| Formula | Space group | Method | Result | experiment |
|---|---|---|---|---|
| In₂Ga₄O₉ | No. 165 | Boltzmann equation in r2SCAN+rVV10 | fraction of the phonon thermal conductivity carried by interband tunneling at 300 K (r2SCAN BTE) 8.84 %; average frequency-normalised phonon broadening at 300 K from r2SCAN including dispersion interactions 2.2 % | - |
| Hg₂Ge₂AsP₃ | No. 5 | Boltzmann equation in r2SCAN | fraction of the phonon thermal conductivity carried by interband tunneling at 300 K (r2SCAN BTE) 2.91 %; mode-averaged phonon linewidth normalized by frequency at 300 K with the r2SCAN meta-GGA 1.5 % | - |
| LiPbInO₄ | No. 74 | Boltzmann equation in r2SCAN | fraction of the phonon thermal conductivity carried by interband tunneling at 300 K (r2SCAN BTE) 4.45 %; ratio of maximum to minimum directional lattice thermal conductivity at 300 K from the Boltzmann transport equation with the r2SCAN functional 1.10; lowest directional κ_L at 300 K (r2SCAN, phonon BTE) 7.47 W/(m·K); mean fractional phonon linewidth at T = 300 K from r²SCAN Boltzmann transport calculations 2.92 %; r2SCAN direction-averaged lattice thermal conductivity κ_L at 300 K 7.89 W/(m·K) | - |
| Bi2Sn2Te5 | P-3m1 | Boltzmann equation in r2SCAN+rVV10 | fraction of the phonon thermal conductivity carried by interband tunneling at 300 K (r2SCAN BTE) 19.61 %; mean fractional phonon linewidth at T = 300 K from r²SCAN Boltzmann transport calculations 3.24 % | - |
| MgCdTeSe | No. 160 | Boltzmann equation in r2SCAN+rVV10 | fraction of the phonon thermal conductivity carried by interband tunneling at 300 K (r2SCAN BTE) 0.84 %; maximum-to-minimum directional phonon thermal conductivity ratio at 300 K from vdW-corrected r²SCAN 1.25; lattice thermal conductivity along the least conductive direction at 300 K (dispersion-corrected r2SCAN) 5.61 W/(m·K); average frequency-normalised phonon broadening at 300 K from r2SCAN including dispersion interactions 1.5 %; κ_l,avg (300 K, phonon BTE, r2SCAN) 6.55 W/(m·K) | - |
| AgCuHgSiTe₄ | No. 82 | Boltzmann equation in r2SCAN | fraction of the phonon thermal conductivity carried by interband tunneling at 300 K (r2SCAN BTE) 6.45 %; ratio of maximum to minimum directional lattice thermal conductivity at 300 K from the Boltzmann transport equation with the r2SCAN functional 1.00; lowest directional κ_L at 300 K (r2SCAN, phonon BTE) 1.27 W/(m·K); mean fractional phonon linewidth at T = 300 K from r²SCAN Boltzmann transport calculations 4.45 %; κ_l,avg (300 K, phonon BTE, r2SCAN) 1.27 W/(m·K) | - |
| Cu₂MgSnTe₄ | No. 121 | Boltzmann equation in r2SCAN+rVV10 | fraction of the phonon thermal conductivity carried by interband tunneling at 300 K (r2SCAN BTE) 1.21 %; ratio of maximum to minimum directional lattice thermal conductivity at 300 K from the Boltzmann transport equation with the r2SCAN functional 1.27; lowest directional κ_L at 300 K (r2SCAN, phonon BTE) 5.08 W/(m·K); average frequency-normalised phonon broadening at 300 K from r2SCAN including dispersion interactions 1.5 %; κ_l,avg (300 K, phonon BTE, r2SCAN) 6.00 W/(m·K) | - |
| ScInTe3 | Cmc21 | Boltzmann equation in r2SCAN+rVV10 | fraction of the phonon thermal conductivity carried by interband tunneling at 300 K (r2SCAN BTE) 2.00 %; lowest directional κ_L at 300 K (r2SCAN, phonon BTE) 0.64 W/(m·K); mean fractional phonon linewidth at T = 300 K from r²SCAN Boltzmann transport calculations 1.70 %; mean phonon thermal conductivity κ_ph at 300 K calculated using r2SCAN with van der Waals corrections 2.56 W/(m·K) | - |
| CuBeGaSe3 | Cm | Boltzmann equation in r2SCAN | fraction of the phonon thermal conductivity carried by interband tunneling at 300 K (r2SCAN BTE) 0.66 %; ratio of maximum to minimum directional lattice thermal conductivity at 300 K from the Boltzmann transport equation with the r2SCAN functional 1.33; lowest directional κ_L at 300 K (r2SCAN, phonon BTE) 9.16 W/(m·K); mean fractional phonon linewidth at T = 300 K from r²SCAN Boltzmann transport calculations 1.25 %; κ_l,avg (300 K, phonon BTE, r2SCAN) 10.59 W/(m·K) | - |
| MgCdTe₂ | No. 115 | Boltzmann equation in r2SCAN | fraction of the phonon thermal conductivity carried by interband tunneling at 300 K (r2SCAN BTE) 0.70 %; ratio of maximum to minimum directional lattice thermal conductivity at 300 K from the Boltzmann transport equation with the r2SCAN functional 1.17; κ_lat along the lowest-conductivity axis (T = 300 K, r²SCAN) 5.36 W/(m·K); mean fractional phonon linewidth at T = 300 K from r²SCAN Boltzmann transport calculations 1.17 %; κ_l,avg (300 K, phonon BTE, r2SCAN) 5.96 W/(m·K) | - |
| chalcopyrite AgGaTe₂ | - | Boltzmann equation in r2SCAN | fraction of the phonon thermal conductivity carried by interband tunneling at 300 K (r2SCAN BTE) 5.00 %; ratio of maximum to minimum directional lattice thermal conductivity at 300 K from the Boltzmann transport equation with the r2SCAN functional 1.02; lowest directional κ_L at 300 K (r2SCAN, phonon BTE) 1.69 W/(m·K); mean fractional phonon linewidth at T = 300 K from r²SCAN Boltzmann transport calculations 3.11 %; κ_l,avg (300 K, phonon BTE, r2SCAN) 1.70 W/(m·K) | thermal conductivity = 1 W/(m K) (chalcopyrite, 300 K) |
| AgCuCdSiTe4 | I-4 | Boltzmann equation in r2SCAN | fraction of the phonon thermal conductivity carried by interband tunneling at 300 K (r2SCAN BTE) 4.25 %; ratio of maximum to minimum directional lattice thermal conductivity at 300 K from the Boltzmann transport equation with the r2SCAN functional 1.01; lowest directional κ_L at 300 K (r2SCAN, phonon BTE) 2.00 W/(m·K); mean fractional phonon linewidth at T = 300 K from r²SCAN Boltzmann transport calculations 2.90 %; κ_l,avg (300 K, phonon BTE, r2SCAN) 2.02 W/(m·K) | - |
| KAlSb₄ | No. 62 | Boltzmann equation in r2SCAN | fraction of the phonon thermal conductivity carried by interband tunneling at 300 K (r2SCAN BTE) 5.58 %; ratio of maximum to minimum directional lattice thermal conductivity at 300 K from the Boltzmann transport equation with the r2SCAN functional 4.42; κ_lat along the lowest-conductivity axis (T = 300 K, r²SCAN) 0.659 W/(m·K); mean fractional phonon linewidth at T = 300 K from r²SCAN Boltzmann transport calculations 1.59 %; κ_l,avg (300 K, phonon BTE, r2SCAN) 1.42 W/(m·K) | - |
| SrTi(BO3)2 | R-3 | Boltzmann equation in r2SCAN | fraction of the phonon thermal conductivity carried by interband tunneling at 300 K (r2SCAN BTE) 6.73 %; ratio of maximum to minimum directional lattice thermal conductivity at 300 K from the Boltzmann transport equation with the r2SCAN functional 1.93; lowest directional κ_L at 300 K (r2SCAN, phonon BTE) 3.41 W/(m·K); mean fractional phonon linewidth at T = 300 K from r²SCAN Boltzmann transport calculations 2.26 %; κ_l,avg (300 K, phonon BTE, r2SCAN) 5.52 W/(m·K); mean phonon thermal conductivity κ_ph at 300 K and 20 nm grain size calculated with the r2SCAN functional 2.89 W/(m·K) | - |
| CdZn₄Se₅ | No. 119 | Boltzmann equation in r2SCAN+rVV10 | fraction of the phonon thermal conductivity carried by interband tunneling at 300 K (r2SCAN BTE) 2.00 %; ratio of maximum to minimum directional lattice thermal conductivity at 300 K from the Boltzmann transport equation with the r2SCAN functional 1.62; lowest directional κ_L at 300 K (r2SCAN, phonon BTE) 5.03 W/(m·K); mean fractional phonon linewidth at T = 300 K from r²SCAN Boltzmann transport calculations 1.50 %; mean phonon thermal conductivity κ_ph at 300 K calculated using r2SCAN with van der Waals corrections 7.1 W/(m·K) | - |
| delta′-SrSiO₃ | No. 14 | Boltzmann equation in r2SCAN | fraction of the phonon thermal conductivity carried by interband tunneling at 300 K (r2SCAN BTE) 18.16 %; ratio of maximum to minimum directional lattice thermal conductivity at 300 K from the Boltzmann transport equation with the r2SCAN functional 1.30; κ_lat along the lowest-conductivity axis (T = 300 K, r²SCAN) 1.90 W/(m·K); mean fractional phonon linewidth at T = 300 K from r²SCAN Boltzmann transport calculations 2.34 %; κ_l,avg (300 K, phonon BTE, r2SCAN) 2.20 W/(m·K) | - |
| Mg₃WN₄ | No. 31 | Boltzmann equation in r2SCAN | fraction of the phonon thermal conductivity carried by interband tunneling at 300 K (r2SCAN BTE) 0.63 %; ratio of maximum to minimum directional lattice thermal conductivity at 300 K from the Boltzmann transport equation with the r2SCAN functional 1.32; κ_lat along the lowest-conductivity axis (T = 300 K, r²SCAN) 31.7 W/(m·K); mean fractional phonon linewidth at T = 300 K from r²SCAN Boltzmann transport calculations 0.66 %; κ_l,avg (300 K, phonon BTE, r2SCAN) 37.40 W/(m·K) | - |
| In₃AsSe₆ | No. 2 | Boltzmann equation in r2SCAN+rVV10 | fraction of the phonon thermal conductivity carried by interband tunneling at 300 K (r2SCAN BTE) 19.62 %; ratio of maximum to minimum directional lattice thermal conductivity at 300 K from the Boltzmann transport equation with the r2SCAN functional 2.30; lowest directional κ_L at 300 K (r2SCAN, phonon BTE) 0.58 W/(m·K); mean fractional phonon linewidth at T = 300 K from r²SCAN Boltzmann transport calculations 3.72 %; κ_l,avg (300 K, phonon BTE, r2SCAN) 0.91 W/(m·K) | - |
| Sr2ScSbO6 | P21/c | Boltzmann equation in r2SCAN | fraction of the phonon thermal conductivity carried by interband tunneling at 300 K (r2SCAN BTE) 14.99 %; ratio of maximum to minimum directional lattice thermal conductivity at 300 K from the Boltzmann transport equation with the r2SCAN functional 1.20; lowest directional κ_L at 300 K (r2SCAN, phonon BTE) 3.16 W/(m·K); mean fractional phonon linewidth at T = 300 K from r²SCAN Boltzmann transport calculations 2.49 %; r2SCAN direction-averaged lattice thermal conductivity κ_L at 300 K 3.41 W/(m·K) | - |
| Au₂GeF₈ | No. 2 | Boltzmann equation in r2SCAN+rVV10 | fraction of the phonon thermal conductivity carried by interband tunneling at 300 K (r2SCAN BTE) 8.07 %; ratio of maximum to minimum directional lattice thermal conductivity at 300 K from the Boltzmann transport equation with the r2SCAN functional 3.51; lowest directional κ_L at 300 K (r2SCAN, phonon BTE) 0.93 W/(m·K); mean fractional phonon linewidth at T = 300 K from r²SCAN Boltzmann transport calculations 2.61 %; mean phonon thermal conductivity κ_ph at 300 K calculated using r2SCAN with van der Waals corrections 2.42 W/(m·K) | - |
| Ag₄HfTe₄ | No. 121 | Boltzmann equation in r2SCAN | fraction of the phonon thermal conductivity carried by interband tunneling at 300 K (r2SCAN BTE) 9.72 %; ratio of maximum to minimum directional lattice thermal conductivity at 300 K from the Boltzmann transport equation with the r2SCAN functional 1.51; lowest directional κ_L at 300 K (r2SCAN, phonon BTE) 0.60 W/(m·K); mean fractional phonon linewidth at T = 300 K from r²SCAN Boltzmann transport calculations 6.08 %; r2SCAN direction-averaged lattice thermal conductivity κ_L at 300 K 0.80 W/(m·K) | - |
| GaAl₄Sb₅ | No. 44 | Boltzmann equation in r2SCAN+rVV10 | fraction of the phonon thermal conductivity carried by interband tunneling at 300 K (r2SCAN BTE) 0.46 %; ratio of maximum to minimum directional lattice thermal conductivity at 300 K from the Boltzmann transport equation with the r2SCAN functional 1.28; lowest directional κ_L at 300 K (r2SCAN, phonon BTE) 32.62 W/(m·K); mean fractional phonon linewidth at T = 300 K from r²SCAN Boltzmann transport calculations 0.32 %; κ_l,avg (300 K, phonon BTE, r2SCAN) 37.02 W/(m·K) | - |
| CuHg₂GaS₄ | No. 82 | Boltzmann equation in r2SCAN | fraction of the phonon thermal conductivity carried by interband tunneling at 300 K (r2SCAN BTE) 10.47 %; ratio of maximum to minimum directional lattice thermal conductivity at 300 K from the Boltzmann transport equation with the r2SCAN functional 1.08; lowest directional κ_L at 300 K (r2SCAN, phonon BTE) 0.92 W/(m·K); mean fractional phonon linewidth at T = 300 K from r²SCAN Boltzmann transport calculations 3.68 %; κ_l,avg (300 K, phonon BTE, r2SCAN) 0.97 W/(m·K) | - |
| fluorcaphite (SrCa₄(PO₄)₃F) | - | Boltzmann equation in r2SCAN | fraction of the phonon thermal conductivity carried by interband tunneling at 300 K (r2SCAN BTE) 43.21 %; lattice thermal conductivity anisotropy κ_max/κ_min at 300 K (r2SCAN) 1.21; κ_lat along the lowest-conductivity axis (T = 300 K, r²SCAN) 1.37 W/(m·K); mode-averaged phonon linewidth normalized by frequency at 300 K with the r2SCAN meta-GGA 3.3 %; κ_l,avg (300 K, phonon BTE, r2SCAN) 1.47 W/(m·K) | - |